Computed values

At the r2SCAN meta-GGA level, Cu$_5$In$_2$Ni [P4/mmm, #123] (remark: metallic, and in good metals electrons carry most of the heat) shows a bulk over shear modulus of 4.50, a longitudinal sound speed of 4.35 km/s, a transverse sound speed of 1.80 km/s, a mean sound speed of 2.04 km/s, a Debye temperature of 254 K and a minimum lattice thermal conductivity of 0.78 W/(m K).